Formula & System & Method & Remark & Result \\
\hline
amorphous GeS2 & reaction S-S + HCl → S-Cl + H-S of one molecule with one S-S bond, lowest found in a search over such bonds & r2SCAN+rVV10 & this method missed its lab check on reaction energies; a learned potential made the glass & reaction energy (from the free gas and the empty glass, negative if favourable) -0.28 eV \\
hydrogenated amorphous silicon carbonitride (SiCN:H) with 21% H (modelled as Si46N32C26H28) & reaction Si-H + H2 → Si-H + H2 of one molecule with one Si-H bond, at one 1.49 Å bond picked as typical, with the attacked Si bonded to 1 H, 2 N and 1 C, and the leaving H to 1 Si & rev-vdW-DF2 on r2SCAN+rVV10 geometries & the same calculation in r2SCAN+rVV10 missed its lab check on reaction energies; the glass is a bond-switching model; this glass's gap and easiest reactions may be those of defects; an exchange, so it measures only a rearrangement of the glass & reaction energy (from the free gas and the empty glass, with the by-product removed to the gas, negative if favourable) 0.00 eV \\
the reaction HfCp2(NH)* → HfCp(NH)* + (Cp)* on Hf/N-terminated HfN(100) & - & RPBE//rev-vdW-DF2 & this method puts whole depositions too far uphill; an adsorbate's ring lies on the surface, and has nearly left its metal & reaction energy (each species adsorbed separately) -0.47 eV \\
reaction Ir(MeCp)(cod)* → Ir(cyclo[CH2CH2CHCHCH2CHCHCH])(MeCp)* + H* on Ir(100) & cod: 1,5-cyclooctadiene & r2SCAN+rVV10//rev-vdW-DF2 & this method puts whole depositions too far uphill; an adsorbate's ring lies on the surface, and has nearly left its metal; close to its periodic image, so may depend on the cell's size & reaction energy (each species adsorbed separately) -3.93 eV \\
C54-TiSi$_2$(111) surface step SiH$_3$Cl(a) → SiH$_3$(a) + Cl(a) (Si-terminated, 1.7 C$_6$H$_6$/nm² preadsorbed) & periodic surface cell of 1.82 square nanometres & r2SCAN+rVV10//rev-vdW-DF2 & not checked against measurements; a pose with a barely broken bond is lower; an adsorbed state may be short-lived & reaction energy (each species adsorbed separately) -0.22 eV \\
CH$_3$CH$_2$I* → CH$_2$CH$_2$I* + H* on Ru(0001) at a MeCp precoverage of 1.9 nm⁻² & periodic surface cell of 1.59 square nanometres & optB88-vdW//rev-vdW-DF2 & not checked against measurements; an adsorbed state may be short-lived & reaction energy (each species adsorbed separately) 0.12 eV \\
the reaction CH3OH* → CH3* + OH* on Mo(110) precovered with 2.3 (EtCp) per nm² & 1.75 nm² cell & rev-vdW-DF2 & not checked against measurements & reaction energy (each species adsorbed separately) -1.92 eV \\
dissociation of surface-bound SiH$_2$N(C(CH$_3$)(NCH$_3$))(CH$_3$) into surface-bound SiHN(C(CH$_3$)(NCH$_3$))(CH$_3$) and H on Ni/Si-terminated NiSi(010) (axes b < a < c) & - & r2SCAN+rVV10//rev-vdW-DF2 & not checked against measurements & reaction energy (each species adsorbed separately) -0.36 eV \\
reaction Ni(EtCp)2* + H* → Ni(EtCp)* + EtCpH* on Al-terminated NiAl(100) & EtCpH: 1-ethylcyclopentadiene & rev-vdW-DF2 & this method puts whole depositions too far uphill & reaction energy (each species adsorbed separately) -3.38 eV \\
conversion of the ring species cyclo[CCCHCHCHCH]* to cyclo[CCCCHCHCH]* with release of H* onto Rh(100) & - & rev-vdW-DF2 & not checked against measurements & reaction energy (each species adsorbed separately) 1.18 eV \\
elementary step SiIOCH$_3$* → CH$_3$O* + SiI* over silicon-terminated ZrSi$_2$(021) indexed with c < a < b & - & r2SCAN+rVV10//rev-vdW-DF2 & not checked against measurements & reaction energy (each species adsorbed separately) -0.80 eV \\
decomposition of Si$_2$H$_6$* to SiH$_3$SiH$_2$* + H* over Co/Si-terminated CoSi(100) in the presence of coadsorbed CO (3.4 nm⁻²) & periodic surface cell of 1.17 square nanometres & RPBE//rev-vdW-DF2 & not checked against measurements; it may split as it lands & reaction energy (each species adsorbed separately) -0.44 eV \\
a-SiO$_2$ with 4.1 OH/nm² & reaction O-H* + O-Mn(C5H5)* → (O)2Mn* + CpH (later ligand exchange; following O-H* + MnCp2 → O-Mn(C5H5)* + CpH; the grafted Mn is bonded to one O and one OH of the surface), 1.45 nm² simulation cell & r2SCAN+rVV10 & not checked against measurements; one patch of a glass that a learned potential made & reaction energy (to the separated products) 1.29 eV; reaction energy (to the adsorbed products, before desorption) 0.04 eV; desorption energy of the gaseous product 1.25 eV \\
the reaction (Cp)* → cyclo[CCHCHCHCH]* + H* on Al-terminated D023-ZrAl3(110) & - & optB88-vdW//rev-vdW-DF2 & not checked against measurements & reaction energy (each species adsorbed separately) 0.25 eV \\
a-Ta$_2$O$_5$ with 4.7 OH/nm² & reaction O-H* + O-Zr(NEtMe)3* → (O)2Zr(NEtMe)2* + HNEtMe (later ligand exchange; following O-H* + Zr(NEtMe)4 → O-Zr(NEtMe)3* + HNEtMe; the grafted Zr is bonded to one O and one OH of the surface), 1.27 nm² simulation cell & r2SCAN+rVV10 & not checked against measurements; may be largely strain; one patch of a glass that a learned potential made & reaction energy (to the separated products) -0.02 eV; reaction energy (to the adsorbed products, before desorption) -1.16 eV; desorption energy of the gaseous product 1.14 eV \\
organosilicate glass (SiCOH) with CH3/Si = 1/3 (Si$_{30}$C$_{10}$O$_{55}$H$_{30}$ model) & reaction Si-O + CH3OH → Si-OCH3 + H-O of one molecule with one Si-O bond, attack at the Si of one SiO4 unit, 1.62 Å bond taken as typical, leaving O shared by 2 Si with a bridging angle of 136° & PBE0-D3(BJ) on r2SCAN+rVV10 geometries & the same calculation in r2SCAN+rVV10 missed its lab check on reaction energies; the glass is a bond-switching model & reaction energy (from the free gas and the empty glass, negative if favourable) 0.81 eV \\
surface reaction Pt(CH$_2$CHCH$_2$)(CH$_2$CHCH)_ads → Pt(CH$_2$CHCH$_2$)_ads + CH$_2$CHCH_ads over Pt(111) & - & optB88-vdW//rev-vdW-DF2 & this method puts whole depositions too far uphill & reaction energy (each species adsorbed separately) -0.09 eV \\
the reaction SiH2Cl2* → SiH2Cl* + Cl* on Si-terminated Mo3Si(110) precovered with 5.9 I per nm² & 1.35 nm² cell & RPBE//rev-vdW-DF2 & not checked against measurements; an adsorbed state may be short-lived & reaction energy (each species adsorbed separately) 2.41 eV \\
reaction Cu(hfac)* + H* → Cu* + Hhfac* on Al/Cu-terminated η2-CuAl(001) (axes b < c < a) & Hhfac: hexafluoroacetylacetone (enol), hfac: hexafluoroacetylacetonate & RPBE//rev-vdW-DF2 & this method puts whole depositions too far uphill & reaction energy (each species adsorbed separately) 0.31 eV \\
Co(0001) clean surface & reaction InMe3 → InMe2* + Me* (dissociative adsorption), 0.84 nm² simulation cell & rev-vdW-DF2//r2SCAN+rVV10 & not checked against measurements & reaction energy (from the separated reactants to the product) -2.14 eV; reaction energy (from the separated reactants to the product, at the best site found) -2.22 eV \\
loss of one O atom from adsorbed HCHO to the Si/Ti-terminated Ti$_5$Si$_3$(0001) surface, leaving CH$_2$* and O* & - & r2SCAN+rVV10//rev-vdW-DF2 & not checked against measurements; run without spin, with rev-vdW-DF2's change with spin added; the program warned about an electronic state; an adsorbed atom has sunk below the surface & reaction energy (each species adsorbed separately) -2.79 eV \\
Si(100)-(2×1):H with one H on each dimer atom & etch step I(g) → I (on its neighbour Si and a further Si), with the surface's Si-Si parted (the first reaction of I• near the Si-Si back bond of (*Si)2(*SiH)SiI), in-plane supercell area: 1.18 nm2 & HSE06-D3(BJ)//r2SCAN+rVV10 & not checked against measurements; without the halogen atom's spin-orbit coupling & reaction energy (from the separated reactants to the product) -0.51 eV \\
breakdown of CH$_3$C(C)CH already adsorbed on Al/Ru-terminated RuAl(110) into CH$_3$CC* and CH* & - & optB88-vdW//rev-vdW-DF2 & not checked against measurements & reaction energy (each species adsorbed separately) -0.32 eV \\
fluorinated bixbyite In2O3(111), with 3.4 F per nm² & ligand transfer F* + HCOOH → HCOO* + HF, which hands HCOO to a top In atom (originally bonded to 3 O and 3 F), 1.78 nm² cell & r2SCAN+rVV10 & not checked against measurements; the ligand ends on another atom & reaction energy (from the separated reactants to the separated products) -0.56 eV \\